DFT results

Task: estimate the r2SCAN meta-GGA result for CaFe3N3 (space group P21/m).
Answer: Pugh's ductility index (B/G) 1.44, speed of longitudinal sound waves 6.25 km s⁻¹, transverse wave speed cT 3.75 km s⁻¹, vm 4.15 km s⁻¹, Debye temperature (ΘD) 545 K and minimum lattice thermal conductivity 1.5 W/m-K

Task: estimate the r2SCAN meta-GGA result for YPdAl4 (space group Cmcm) (remark: metallic, and in good metals electrons carry most of the heat).
Answer: Pugh's ductility index (B/G) 1.73, speed of longitudinal sound waves 6.14 km s⁻¹, transverse wave speed cT 3.51 km s⁻¹, vm 3.90 km s⁻¹, Debye temperature (ΘD) 441 K and minimum lattice thermal conductivity 1.1 W/m-K

Task: estimate the r2SCAN meta-GGA result for Sr2Pd9Al16 (space group Immm) (remark: metallic, and in good metals electrons carry most of the heat).
Answer: Pugh's ductility index (B/G) 2.11, speed of longitudinal sound waves 5.62 km s⁻¹, transverse wave speed cT 3.03 km s⁻¹, vm 3.38 km s⁻¹, Debye temperature (ΘD) 391 K and minimum lattice thermal conductivity 0.98 W/m-K

Q: What does r2SCAN meta-GGA give for Ti2FeCoIr2Ga2 (space group P-4m2) (remark: metallic, and in good metals electrons carry most of the heat)?
A: The Pugh's ductility index (B/G) is 2.03, the speed of longitudinal sound waves is 5.66 km s⁻¹, the transverse wave speed cT is 3.09 km s⁻¹, the vm is 3.44 km s⁻¹, the Debye temperature (ΘD) is 432 K and the minimum lattice thermal conductivity is 1.2 W/m-K.

Q: What does r2SCAN meta-GGA give for Ba3Rh7Si2 (space group R-3m) (remark: metallic, and in good metals electrons carry most of the heat)?
A: The Pugh's ductility index (B/G) is 2.48, the speed of longitudinal sound waves is 4.15 km s⁻¹, the transverse wave speed cT is 2.13 km s⁻¹, the vm is 2.38 km s⁻¹, the Debye temperature (ΘD) is 266 K and the minimum lattice thermal conductivity is 0.66 W/m-K.

Q: What does r2SCAN meta-GGA give for Sr2Pt4Zn3Al (space group P-4m2) (remark: metallic, and in good metals electrons carry most of the heat)?
A: The Pugh's ductility index (B/G) is 3.44, the speed of longitudinal sound waves is 3.74 km s⁻¹, the transverse wave speed cT is 1.71 km s⁻¹, the vm is 1.93 km s⁻¹, the Debye temperature (ΘD) is 213 K and the minimum lattice thermal conductivity is 0.55 W/m-K.

Task: estimate the r2SCAN+U+rVV10 result for MgV6O5F19 (space group P1).
Answer: Pugh's ductility index (B/G) 1.80, speed of longitudinal sound waves 4.02 km s⁻¹, transverse wave speed cT 2.27 km s⁻¹, vm 2.53 km s⁻¹, Debye temperature (ΘD) 325 K and minimum lattice thermal conductivity 0.89 W/m-K

Task: estimate the r2SCAN meta-GGA result for Zr6IrSn2 (space group P-62m) (remark: metallic, and in good metals electrons carry most of the heat).
Answer: Pugh's ductility index (B/G) 2.17, speed of longitudinal sound waves 4.84 km s⁻¹, transverse wave speed cT 2.58 km s⁻¹, vm 2.89 km s⁻¹, Debye temperature (ΘD) 307 K and minimum lattice thermal conductivity 0.71 W/m-K

Task: estimate the r2SCAN+rVV10 result for In2AlF5 (space group C2/c).
Answer: Pugh's ductility index (B/G) 1.65, speed of longitudinal sound waves 3.11 km s⁻¹, transverse wave speed cT 1.80 km s⁻¹, vm 2.00 km s⁻¹, Debye temperature (ΘD) 242 K and minimum lattice thermal conductivity 0.62 W/m-K

Task: estimate the r2SCAN meta-GGA result for SrPtCuAl5 (space group Imm2) (remark: metallic, and in good metals electrons carry most of the heat).
Answer: Pugh's ductility index (B/G) 1.49, speed of longitudinal sound waves 5.52 km s⁻¹, transverse wave speed cT 3.29 km s⁻¹, vm 3.64 km s⁻¹, Debye temperature (ΘD) 410 K and minimum lattice thermal conductivity 0.97 W/m-K

Task: estimate the r2SCAN+rVV10 result for CH3O4PZn (space group R-3).
Answer: Pugh's ductility index (B/G) 1.45, speed of longitudinal sound waves 5.05 km s⁻¹, transverse wave speed cT 3.03 km s⁻¹, vm 3.35 km s⁻¹, Debye temperature (ΘD) 474 K and minimum lattice thermal conductivity 1.4 W/m-K

Task: estimate the r2SCAN meta-GGA result for LaCo2Zn (space group R-3m) (remark: metallic, and in good metals electrons carry most of the heat).
Answer: Pugh's ductility index (B/G) 2.70, speed of longitudinal sound waves 4.23 km s⁻¹, transverse wave speed cT 2.11 km s⁻¹, vm 2.36 km s⁻¹, Debye temperature (ΘD) 263 K and minimum lattice thermal conductivity 0.66 W/m-K

Task: estimate the r2SCAN meta-GGA result for LiBrO4·H2O (space group C2/c).
Answer: Pugh's ductility index (B/G) 1.61, speed of longitudinal sound waves 4.21 km s⁻¹, transverse wave speed cT 2.46 km s⁻¹, vm 2.72 km s⁻¹, Debye temperature (ΘD) 366 K and minimum lattice thermal conductivity 1.0 W/m-K

Q: What does r2SCAN meta-GGA give for PtZnAl4 (space group I41/amd) (remark: metallic, and in good metals electrons carry most of the heat)?
A: The Pugh's ductility index (B/G) is 2.12, the speed of longitudinal sound waves is 5.44 km s⁻¹, the transverse wave speed cT is 2.93 km s⁻¹, the vm is 3.27 km s⁻¹, the Debye temperature (ΘD) is 377 K and the minimum lattice thermal conductivity is 0.94 W/m-K.

Task: estimate the r2SCAN meta-GGA result for BaCa2Pd9 (space group R-3m) (remark: metallic, and in good metals electrons carry most of the heat).
Answer: Pugh's ductility index (B/G) 2.91, speed of longitudinal sound waves 4.30 km s⁻¹, transverse wave speed cT 2.09 km s⁻¹, vm 2.34 km s⁻¹, Debye temperature (ΘD) 262 K and minimum lattice thermal conductivity 0.66 W/m-K

Q: What does r2SCAN meta-GGA give for Ca2Cu3Ga4Al (space group P-4m2) (remark: metallic, and in good metals electrons carry most of the heat)?
A: The Pugh's ductility index (B/G) is 2.10, the speed of longitudinal sound waves is 4.87 km s⁻¹, the transverse wave speed cT is 2.63 km s⁻¹, the vm is 2.93 km s⁻¹, the Debye temperature (ΘD) is 334 K and the minimum lattice thermal conductivity is 0.82 W/m-K.

Q: What does r2SCAN+U give for CaNi2O4 (space group P-1)?
A: The Pugh's ductility index (B/G) is 1.68, the speed of longitudinal sound waves is 6.82 km s⁻¹, the transverse wave speed cT is 3.93 km s⁻¹, the vm is 4.36 km s⁻¹, the Debye temperature (ΘD) is 578 K and the minimum lattice thermal conductivity is 1.6 W/m-K.

Q: What does r2SCAN meta-GGA give for Mg3Pd2In2 (space group R-3m) (remark: metallic, and in good metals electrons carry most of the heat)?
A: The Pugh's ductility index (B/G) is 2.75, the speed of longitudinal sound waves is 4.21 km s⁻¹, the transverse wave speed cT is 2.08 km s⁻¹, the vm is 2.34 km s⁻¹, the Debye temperature (ΘD) is 260 K and the minimum lattice thermal conductivity is 0.65 W/m-K.

Task: estimate the r2SCAN meta-GGA result for TmFe2Si2 (space group I4/mmm) (remark: metallic, and in good metals electrons carry most of the heat).
Answer: Pugh's ductility index (B/G) 1.88, speed of longitudinal sound waves 5.58 km s⁻¹, transverse wave speed cT 3.11 km s⁻¹, vm 3.46 km s⁻¹, Debye temperature (ΘD) 417 K and minimum lattice thermal conductivity 1.1 W/m-K

Task: estimate the r2SCAN meta-GGA result for Zr4AuGeC2 (space group P-6m2) (remark: metallic, and in good metals electrons carry most of the heat).
Answer: Pugh's ductility index (B/G) 2.24, speed of longitudinal sound waves 5.48 km s⁻¹, transverse wave speed cT 2.90 km s⁻¹, vm 3.24 km s⁻¹, Debye temperature (ΘD) 377 K and minimum lattice thermal conductivity 0.96 W/m-K

Task: estimate the r2SCAN meta-GGA result for Mo3Ru2N (space group P4132) (remark: metallic, and in good metals electrons carry most of the heat).
Answer: Pugh's ductility index (B/G) 2.76, speed of longitudinal sound waves 6.65 km s⁻¹, transverse wave speed cT 3.28 km s⁻¹, vm 3.69 km s⁻¹, Debye temperature (ΘD) 466 K and minimum lattice thermal conductivity 1.3 W/m-K

Q: What does r2SCAN meta-GGA give for Pd3Pt12Zn (space group P4/mmm) (remark: metallic, and in good metals electrons carry most of the heat)?
A: The Pugh's ductility index (B/G) is 3.67, the speed of longitudinal sound waves is 4.22 km s⁻¹, the transverse wave speed cT is 1.89 km s⁻¹, the vm is 2.13 km s⁻¹, the Debye temperature (ΘD) is 257 K and the minimum lattice thermal conductivity is 0.73 W/m-K.

Task: estimate the r2SCAN meta-GGA result for MnPd6Sb2 (space group C2/m) (remark: metallic, and in good metals electrons carry most of the heat).
Answer: Pugh's ductility index (B/G) 4.09, speed of longitudinal sound waves 4.17 km s⁻¹, transverse wave speed cT 1.79 km s⁻¹, vm 2.02 km s⁻¹, Debye temperature (ΘD) 237 K and minimum lattice thermal conductivity 0.67 W/m-K

Q: What does r2SCAN meta-GGA give for LaPdAuSn (space group P-6m2) (remark: metallic, and in good metals electrons carry most of the heat)?
A: The Pugh's ductility index (B/G) is 3.25, the speed of longitudinal sound waves is 3.44 km s⁻¹, the transverse wave speed cT is 1.61 km s⁻¹, the vm is 1.81 km s⁻¹, the Debye temperature (ΘD) is 189 K and the minimum lattice thermal conductivity is 0.46 W/m-K.

Task: estimate the r2SCAN meta-GGA result for Pd2Pt2Sn (space group C2/m) (remark: metallic, and in good metals electrons carry most of the heat).
Answer: Pugh's ductility index (B/G) 5.38, speed of longitudinal sound waves 4.08 km s⁻¹, transverse wave speed cT 1.57 km s⁻¹, vm 1.78 km s⁻¹, Debye temperature (ΘD) 211 K and minimum lattice thermal conductivity 0.63 W/m-K

Q: What does r2SCAN meta-GGA give for Zr2CoPt3Si4 (space group P-4m2) (remark: metallic, and in good metals electrons carry most of the heat)?
A: The Pugh's ductility index (B/G) is 2.02, the speed of longitudinal sound waves is 5.51 km s⁻¹, the transverse wave speed cT is 3.01 km s⁻¹, the vm is 3.36 km s⁻¹, the Debye temperature (ΘD) is 401 K and the minimum lattice thermal conductivity is 1.0 W/m-K.

Q: What does r2SCAN meta-GGA give for Gd7O12 (space group R-3) (remark: metallic, and in good metals electrons carry most of the heat)?
A: The Pugh's ductility index (B/G) is 4.49, the speed of longitudinal sound waves is 4.83 km s⁻¹, the transverse wave speed cT is 2.00 km s⁻¹, the vm is 2.26 km s⁻¹, the Debye temperature (ΘD) is 275 K and the minimum lattice thermal conductivity is 0.82 W/m-K.

Task: estimate the r2SCAN meta-GGA result for Ca6IrPt (space group P-31c) (remark: metallic, and in good metals electrons carry most of the heat).
Answer: Pugh's ductility index (B/G) 1.84, speed of longitudinal sound waves 3.47 km s⁻¹, transverse wave speed cT 1.95 km s⁻¹, vm 2.17 km s⁻¹, Debye temperature (ΘD) 199 K and minimum lattice thermal conductivity 0.39 W/m-K

Task: estimate the r2SCAN+rVV10 result for Cs3AuSe2 (space group R-3c).
Answer: Pugh's ductility index (B/G) 3.88, speed of longitudinal sound waves 2.17 km s⁻¹, transverse wave speed cT 0.95 km s⁻¹, vm 1.07 km s⁻¹, Debye temperature (ΘD) 91 K and minimum lattice thermal conductivity 0.18 W/m-K

Q: What does r2SCAN meta-GGA give for Y2Co3Si5 (space group C2/c) (remark: metallic, and in good metals electrons carry most of the heat)?
A: The Pugh's ductility index (B/G) is 1.58, the speed of longitudinal sound waves is 6.97 km s⁻¹, the transverse wave speed cT is 4.08 km s⁻¹, the vm is 4.53 km s⁻¹, the Debye temperature (ΘD) is 551 K and the minimum lattice thermal conductivity is 1.4 W/m-K.

Task: estimate the r2SCAN meta-GGA result for Cs3Ba4(CO3)3F5 (space group P63mc).
Answer: Pugh's ductility index (B/G) 2.10, speed of longitudinal sound waves 3.87 km s⁻¹, transverse wave speed cT 2.09 km s⁻¹, vm 2.33 km s⁻¹, Debye temperature (ΘD) 264 K and minimum lattice thermal conductivity 0.65 W/m-K

Q: What does r2SCAN meta-GGA give for ZrTi2Rh (space group P4/mmm) (remark: metallic, and in good metals electrons carry most of the heat)?
A: The Pugh's ductility index (B/G) is 3.03, the speed of longitudinal sound waves is 5.26 km s⁻¹, the transverse wave speed cT is 2.52 km s⁻¹, the vm is 2.83 km s⁻¹, the Debye temperature (ΘD) is 327 K and the minimum lattice thermal conductivity is 0.86 W/m-K.